{"compound": "Mo2NiAs", "space_group": "No. 11", "method": "DFT (PBEsol)", "heat of formation [eV/atom]": -0.12}
{"compound": "Cd4Sn3S2Te5", "space_group": "No. 8", "method": "hybrid DFT (HSE06)", "calculated minimum direct energy gap [eV]": 1.242}
{"compound": "Ba3SrNb2O9", "space_group": "P-3m1", "system": "+6.75% shear strain between [0001] and [11-20]", "method": "DFT (r2SCAN)", "strain energy per atom [meV per atom]": 13.60, "τ [GPa]": 4.093}
{"compound": "A15 V3Pd", "space_group": "No. 223", "system": "under +3.6% shear between [110] and [001]", "method": "r2SCAN+SOC", "calculated electronic band gap [eV]": 0.00, "measured": "unstrained V3Pd (A15, Pm-3n): band gap 0 eV (a metal, no gap)"}